Q: What does PBEsol ΔSCF on r²SCAN+rVV10 geometries give for a surface Si atom (bonded to 4 O, and to N of the adsorbate; 1.5 Å below the adsorbate-free surface's top heavy atom) beside intact adsorbed 1,2,4-triazole on dried amorphous SiO2, with strained, exposed Si and 1.4 free OH per nm² (coverage 0.69 per nm²) (remark: its lab check passed, but had no case like this; one small patch, and a learned potential made the glass; the surface is metastable, as it has a lower form)?
A: The EB(Si 2p3/2) (adsorbate-free surface E_vac = 0, calibrated to one experimental line) is 109.02 eV and the XPS chemical shift of Si 2p3/2 from the substrate component is 0.45 eV.

Task: estimate the LAK on r²SCAN geometries result for a Ga atom (bonded to 4 O; 2.96 Å from the defect) at an O vacancy (charge +2; the missing O was bonded to 2 In, 1 Ga and 1 Zn; nearest metals Zn at 2.2 Å, In at 2.5 Å, In at 2.6 Å, Ga at 3.0 Å and Ga at 3.3 Å) in reduced-density amorphous InGaZnO4 (ρ = 5.53 g cm⁻³) (remark: such values missed their lab check; a learned potential made the glass; includes a lasting rearrangement of the glass; the sign means little, as η is near 1).
Answer: nuclear quadrupole coupling constant C_Q of ⁷¹Ga 12.7 MHz